DFT results

Q: What does LDA give for NbP2 (C2/m) (remark: doubtful: it includes the strain energy of another functional's geometry)?
A: The energy of formation is -0.80 eV/atom.

Q: What does MS0 give for CdSbP (C2) (remark: doubtful: it includes the strain energy of another functional's geometry)?
A: The energy of formation is 0.01 eV/atom.

Task: estimate the PET-OMAD-S+D3(BJ) (machine-learned potential) result for La4 P4 S3 Se1 (Pmn2₁).
Answer: energy of formation -1.59 eV/atom

Q: What does GGA-PBEsol give for Ca1 Fe6 Mg1 O10 (Amm2) (remark: doubtful)?
A: The energy of formation is -1.55 eV/atom.

Q: What does HSE give for Cs1 Nb1 Se3 Te1 Tl2 (Cm)?
A: The energy of formation is -0.82 eV/atom.

Q: What does optB86b-vdW give for Ca3 Cu4 Si2 (C2/m) (remark: doubtful: it includes the strain energy of another functional's geometry)?
A: The energy of formation is -0.30 eV/atom.

Q: What does GGA-PBEsol give for Lu3 O4 P4 Y1 Zn4 (Pm)?
A: The energy of formation is -1.89 eV/atom.

Q: What does HSE give for Co1 Ir8 Rh2 (C2/m) (remark: doubtful: it includes the strain energy of another functional's geometry)?
A: The energy of formation is -0.03 eV/atom.